DFT results

According to r2SCAN+rVV10, a 2-atom Al cluster on W(110) (lowest flat-lying form) has a shortest Al-Al internuclear distance in the cluster of 2.67 angstrom, a d_min(W_surf) of 2.56 angstrom, a net Bader charge of the cluster of 1.48 e, a sum of the Hirshfeld spin moments of the cluster atoms of 0.0 μB and an adhesion energy of the cluster to the support, without cluster relaxation energy (positive = attractive) of 7.30 eV.
According to r2SCAN+rVV10, a 6-atom Al cluster on the bare GaN(10-10) surface (lowest flat-lying form) (remark: the flat form isn't level) has a shortest Al-Al internuclear distance in the cluster of 2.63 angstrom, a d_min(N_surf) of 1.89 angstrom, a sum of the Hirshfeld spin moments of the cluster atoms of 0.0 μB and an adhesion energy of the cluster to the support, without cluster relaxation energy (positive = attractive) of 13.84 eV.
According to PBEsol, aluminum cluster (n = 2) on a bare theta-phase TaN(0001) substrate with an tantalum-terminated surface (lowest flat-lying form) has a shortest Al-Al internuclear distance in the cluster of 2.71 angstrom, a d_min(Ta_surf) of 2.68 angstrom, a net Bader charge of the cluster of 0.13 e, a sum of the Hirshfeld spin moments of the cluster atoms of 0.0 μB and an adhesion energy of the cluster to the support, without cluster relaxation energy (positive = attractive) of 6.74 eV.
According to r2SCAN+rVV10, a 4-atom Al cluster on bare GaAs(110) (lowest heaped or upright form) (remark: may include a change of the surface itself) has a shortest Al-Al internuclear distance in the cluster of 2.51 angstrom, a d_min(As_surf) of 2.48 angstrom, a sum of the Hirshfeld spin moments of the cluster atoms of 0.0 μB and an adhesion energy of the cluster to the support, without cluster relaxation energy (positive = attractive) of 5.38 eV.